First-principles data

At the r²SCAN on r²SCAN+rVV10 geometries level, an F atom (bonded to Al of the surface; one of 2 alike) of reacted hexafluorobutadiene (split into 2 × F (on Al) and C4F4 (on Al)) on Al(111) (clean surface) (surface coverage 0.91 nm⁻²) (remark: other products may be lower) shows a Bader charge of F (ground state) of -0.87 e, a Bader charge of F (with the core hole, counting its charge) of -0.07 e, an adsorbate's gain of Bader electrons with the core hole (which overstates the charge transfer) of 0.29 and a range of the initial-state F 1s shifts over the like atoms (highest less lowest) of 0.26 eV.
At the r²SCAN on r²SCAN+rVV10 geometries level, an F atom (bonded to 2 Al of the surface; F-surface Al 1.75 to 1.78 Å) of reacted F2 (split into 2 × F (on Al)) on amorphous Al2O3 with 7.2 F atoms/nm² (surface coverage 0.90 nm⁻²) (remark: one small patch, and a learned potential made the glass; the surface is metastable, as it has a lower form; other products may be lower) shows a Bader charge of F (ground state) of -0.87 e, a Bader charge of F (with the core hole, counting its charge) of -0.04 e and an adsorbate's gain of Bader electrons with the core hole (which overstates the charge transfer) of 0.17.
At the r²SCAN on r²SCAN+rVV10 geometries level, an F atom (bonded to S; F-S 1.57 Å; one of 2 alike) of intact adsorbed SF4 on a-HfO2 with OH coverage of 6.7 nm⁻² (surface coverage 0.84 nm⁻²) (remark: one small patch, and a learned potential made the glass; less sure, as electrons probably drifted into a level that the hole pulls down) shows a Bader charge of F (with the core hole, counting its charge) of 0.04 e and an adsorbate's gain of Bader electrons with the core hole (which overstates the charge transfer) of 0.35.
According to r²SCAN on r²SCAN+rVV10 geometries, an F atom (bonded to Si of the surface) of reacted SiF4 (split into F3Si (on N and Si) and F (on Si)) on bare β-Si3N4 (0001) surface (surface coverage 0.67 nm⁻²) (remark: the surface is metastable, as it has a lower form; other products may be lower) has a Bader charge of F (ground state) of -0.84 e, a Bader charge of F (with the core hole, counting its charge) of -0.02 e and an adsorbate's gain of Bader electrons with the core hole (which overstates the charge transfer) of 0.17.
At the r²SCAN on r²SCAN+rVV10 geometries level, an F atom (bonded to Xe, and to Ti of the surface) of intact adsorbed XeF2 on hydroxylated (001) face of anatase-phase TiO2 bearing 4.7 terminal OH groups per square nanometer (surface coverage 0.78 nm⁻²) (remark: the real surface's full reconstruction is left out; at best metastable, as a reacted form is lower) shows a Bader charge of F (ground state) of -0.61 e.
At the r²SCAN on r²SCAN+rVV10 geometries level, an F atom (bonded to Cl; accepting an H bond from O; one of 3 alike) of intact adsorbed ClF3 on Si0.5Ge0.5(100), with OH on each dimer's Si and H on its Ge, on alternate sides of the row (coverage 0.82 per nm²) (remark: one random arrangement of the alloy; at best metastable, as a reacted form is lower) shows a Bader charge of F (ground state) of -0.52 e and a range of the initial-state F 1s shifts over the like atoms (highest less lowest) of 0.35 eV.